{"compound": "Nb2HfCN2", "space_group": "P-3m1, trigonal", "method": "r2SCAN", "ρλ figure of merit for basal-plane transport [10⁻¹⁶ Ω m²]": 7.493, "ρλ along the c-axis [10⁻¹⁶ Ω m²]": 10.02, "Voigt-Reuss-Hill Poisson ratio ν_VRH": 0.249, "speed of sound (longitudinal, polycrystalline) [km s⁻¹]": 7.111, "transverse elastic wave velocity in the polycrystal [km s⁻¹]": 4.114, "θD from elastic constants [K]": 606.2}
{"compound": "molybdenum phosphide (MoP)", "space_group": "P-6m2, hexagonal", "system": "-0.8% strain applied along the [0001] axis", "method": "PBEsol", "ρλ figure of merit for basal-plane transport [10⁻¹⁶ Ω m²]": 12.27, "ρλ along the c-axis [10⁻¹⁶ Ω m²]": 8.903, "strain energy Es [meV per atom]": 1.195, "uniaxial normal stress (compression negative) [GPa]": -3.387}
{"compound": "tungsten (W)", "space_group": "Im-3m, cubic", "system": "-3% biaxial strain parallel to (001)", "method": "r2SCAN", "ρλ figure of merit for basal-plane transport [10⁻¹⁶ Ω m²]": 7.763, "ρλ along the c-axis [10⁻¹⁶ Ω m²]": 7.994, "strain energy Es [meV per atom]": 55.62, "mean in-plane stress σ∥ (positive = tensile) [GPa]": -20.11}
{"compound": "CdAu", "space_group": "P63/mmc, hexagonal", "system": "at the lattice parameters of AuSn", "method": "PBEsol", "ρλ figure of merit for basal-plane transport [10⁻¹⁶ Ω m²]": 12.51, "ρλ along the c-axis [10⁻¹⁶ Ω m²]": 13.11}
{"compound": "AlC2", "space_group": "P6/mmm, hexagonal", "system": "at the lattice parameters of AlB2", "method": "PBEsol", "ρλ figure of merit for basal-plane transport [10⁻¹⁶ Ω m²]": 3.106, "ρλ along the c-axis [10⁻¹⁶ Ω m²]": 7.121}
{"compound": "TaC2", "space_group": "P6/mmm", "system": "on the lattice of TaB2", "method": "revPBE", "ρλ figure of merit for basal-plane transport [10⁻¹⁶ Ω m²]": 4.226, "ρλ along the c-axis [10⁻¹⁶ Ω m²]": 4.682}
{"compound": "VNbCN", "space_group": "R3m", "method": "r2SCAN", "ρλ figure of merit for basal-plane transport [10⁻¹⁶ Ω m²]": 7.902, "ρλ along the c-axis [10⁻¹⁶ Ω m²]": 16.61}
{"compound": "MoTiC", "space_group": "I-4m2, tetragonal", "method": "PBEsol", "ρλ figure of merit for basal-plane transport [10⁻¹⁶ Ω m²]": 14.01, "Voigt-Reuss-Hill Poisson ratio ν_VRH": 0.290, "speed of sound (longitudinal, polycrystalline) [km s⁻¹]": 7.154, "transverse elastic wave velocity in the polycrystal [km s⁻¹]": 3.891, "θD from elastic constants [K]": 554.9}
{"compound": "MoW2", "space_group": "I4/mmm, tetragonal", "method": "r2SCAN", "ρλ figure of merit for basal-plane transport [10⁻¹⁶ Ω m²]": 8.035, "ρλ along the c-axis [10⁻¹⁶ Ω m²]": 7.925}
{"compound": "Al3Cu", "space_group": "I4/mmm, tetragonal", "method": "PBEsol", "ρλ figure of merit for basal-plane transport [10⁻¹⁶ Ω m²]": 5.942, "ρλ along the c-axis [10⁻¹⁶ Ω m²]": 6.762}
{"compound": "β-tin", "space_group": "I41/amd, tetragonal", "method": "r2SCAN", "ρλ figure of merit for basal-plane transport [10⁻¹⁶ Ω m²]": 8.233, "ρλ along the c-axis [10⁻¹⁶ Ω m²]": 9.486}
{"compound": "ditantalum boride (Ta2B)", "space_group": "P-3m1, trigonal", "system": "at the lattice parameters of Ta2C", "method": "r2SCAN", "ρλ figure of merit for basal-plane transport [10⁻¹⁶ Ω m²]": 7.849, "ρλ along the c-axis [10⁻¹⁶ Ω m²]": 12.21}
{"compound": "niobium monocarbide (NbC)", "space_group": "P-6m2, hexagonal", "system": "at the lattice parameters of NbN", "method": "PBE+rVV10L", "ρλ figure of merit for basal-plane transport [10⁻¹⁶ Ω m²]": 6.549, "ρλ along the c-axis [10⁻¹⁶ Ω m²]": 7.331}
{"compound": "CuMo", "space_group": "P4/mmm, tetragonal", "method": "r2SCAN", "ρλ figure of merit for basal-plane transport [10⁻¹⁶ Ω m²]": 4.877, "ρλ along the c-axis [10⁻¹⁶ Ω m²]": 12.04}
{"compound": "tetragonal LaC2", "space_group": "I4/mmm", "system": "+1% biaxial strain in the (001) plane", "method": "PBEsol", "ρλ figure of merit for basal-plane transport [10⁻¹⁶ Ω m²]": 14.46, "ρλ along the c-axis [10⁻¹⁶ Ω m²]": 9.657, "strain energy Es [meV per atom]": 2.298, "mean in-plane stress σ∥ (positive = tensile) [GPa]": 2.175}
{"compound": "Hf2CN", "space_group": "R-3m, rhombohedral", "method": "PBEsol", "ρλ figure of merit for basal-plane transport [10⁻¹⁶ Ω m²]": 10.09, "ρλ along the c-axis [10⁻¹⁶ Ω m²]": 10.49}
{"compound": "fcc copper", "system": "+1% strain applied along the [111] axis", "method": "PBE+D3", "ρλ figure of merit for basal-plane transport [10⁻¹⁶ Ω m²]": 6.551, "ρλ along the c-axis [10⁻¹⁶ Ω m²]": 6.596, "strain energy Es [meV per atom]": 0.657, "uniaxial normal stress (compression negative) [GPa]": 1.965}
{"compound": "cubic titanium hydride", "system": "+1% biaxial strain parallel to (001)", "method": "PBE", "ρλ figure of merit for basal-plane transport [10⁻¹⁶ Ω m²]": 12.36, "ρλ along the c-axis [10⁻¹⁶ Ω m²]": 13.33, "strain energy Es [meV per atom]": -0.742, "mean in-plane stress σ∥ (positive = tensile) [GPa]": -0.951}
{"compound": "Pd", "space_group": "Fm-3m", "system": "+0.75% biaxial strain in the (001) plane", "method": "r2SCAN", "ρλ figure of merit for basal-plane transport [10⁻¹⁶ Ω m²]": 4.441, "ρλ along the c-axis [10⁻¹⁶ Ω m²]": 4.491, "strain energy Es [meV per atom]": 0.700, "mean in-plane stress σ∥ (positive = tensile) [GPa]": 0.789}
{"compound": "lithium metal (Li)", "space_group": "Im-3m, cubic", "system": "+1.6% biaxial strain in (001), no Poisson relaxation", "method": "rev-vdW-DF2", "ρλ figure of merit for basal-plane transport [10⁻¹⁶ Ω m²]": 9.660, "ρλ along the c-axis [10⁻¹⁶ Ω m²]": 9.690, "strain energy Es [meV per atom]": 0.827, "mean in-plane stress σ∥ (positive = tensile) [GPa]": 0.395}
{"compound": "L12 YPt3", "space_group": "Pm-3m", "system": "+2% biaxial strain in the (001) plane", "method": "r2SCAN", "ρλ figure of merit for basal-plane transport [10⁻¹⁶ Ω m²]": 11.53, "ρλ along the c-axis [10⁻¹⁶ Ω m²]": 11.10, "strain energy Es [meV per atom]": 9.771, "mean in-plane stress σ∥ (positive = tensile) [GPa]": 4.380}
{"compound": "CuRuTa2", "space_group": "P4mm, tetragonal", "method": "r2SCAN", "ρλ figure of merit for basal-plane transport [10⁻¹⁶ Ω m²]": 14.04, "ρλ along the c-axis [10⁻¹⁶ Ω m²]": 23.56}
{"compound": "aluminum (Al)", "space_group": "Fm-3m, cubic", "system": "uniaxial [001] strain of +2%, laterally clamped", "method": "vdW-DF", "ρλ figure of merit for basal-plane transport [10⁻¹⁶ Ω m²]": 5.085, "ρλ along the c-axis [10⁻¹⁶ Ω m²]": 4.969, "strain energy Es [meV per atom]": 2.658, "uniaxial normal stress (compression negative) [GPa]": 1.996}
{"compound": "MoNbTaP3", "space_group": "P-6, hexagonal", "method": "PBEsol", "ρλ figure of merit for basal-plane transport [10⁻¹⁶ Ω m²]": 15.22, "ρλ along the c-axis [10⁻¹⁶ Ω m²]": 14.77, "Voigt-Reuss-Hill Poisson ratio ν_VRH": 0.244, "speed of sound (longitudinal, polycrystalline) [km s⁻¹]": 6.798, "transverse elastic wave velocity in the polycrystal [km s⁻¹]": 3.954, "θD from elastic constants [K]": 529.1}
{"compound": "rock-salt hafnium nitride", "system": "+1% biaxial strain parallel to (001)", "method": "PBEsol", "ρλ figure of merit for basal-plane transport [10⁻¹⁶ Ω m²]": 6.631, "ρλ along the c-axis [10⁻¹⁶ Ω m²]": 6.516, "strain energy Es [meV per atom]": 4.684, "mean in-plane stress σ∥ (positive = tensile) [GPa]": 6.460}
{"compound": "B2 MgLa", "space_group": "Pm-3m", "system": "-2% uniaxial strain along [001]", "method": "PBEsol", "ρλ figure of merit for basal-plane transport [10⁻¹⁶ Ω m²]": 14.20, "ρλ along the c-axis [10⁻¹⁶ Ω m²]": 14.08, "strain energy Es [meV per atom]": 0.772, "uniaxial normal stress (compression negative) [GPa]": -0.452}
{"compound": "CsS2", "space_group": "I4/mmm, tetragonal", "method": "PBEsol", "ρλ figure of merit for basal-plane transport [10⁻¹⁶ Ω m²]": 34.83, "ρλ along the c-axis [10⁻¹⁶ Ω m²]": 10.33}
{"compound": "TiWN", "space_group": "R3m, rhombohedral", "system": "at the lattice parameters of WMoN", "method": "PBEsol", "ρλ figure of merit for basal-plane transport [10⁻¹⁶ Ω m²]": 9.938, "ρλ along the c-axis [10⁻¹⁶ Ω m²]": 7.496}
{"compound": "B2 YZn", "space_group": "Pm-3m", "system": "+3% uniaxial strain along [001]", "method": "r2SCAN", "ρλ figure of merit for basal-plane transport [10⁻¹⁶ Ω m²]": 12.81, "ρλ along the c-axis [10⁻¹⁶ Ω m²]": 10.71, "strain energy Es [meV per atom]": 3.624, "uniaxial normal stress (compression negative) [GPa]": 1.742}
{"compound": "AgTi2", "space_group": "I4/mmm, tetragonal", "method": "PBEsol", "ρλ figure of merit for basal-plane transport [10⁻¹⁶ Ω m²]": 16.03, "ρλ along the c-axis [10⁻¹⁶ Ω m²]": 9.929}
{"compound": "Cu3Pt", "space_group": "Pm-3m, cubic", "system": "+1.5% biaxial strain parallel to (111)", "method": "PBEsol", "ρλ figure of merit for basal-plane transport [10⁻¹⁶ Ω m²]": 9.816, "ρλ along the c-axis [10⁻¹⁶ Ω m²]": 7.900, "strain energy Es [meV per atom]": 5.243, "mean in-plane stress σ∥ (positive = tensile) [GPa]": 4.539}
{"compound": "Rh2AgRu", "space_group": "P3m1, trigonal", "system": "at the lattice parameters of RuAgCu2", "method": "r2SCAN", "ρλ figure of merit for basal-plane transport [10⁻¹⁶ Ω m²]": 5.118, "ρλ along the c-axis [10⁻¹⁶ Ω m²]": 9.709}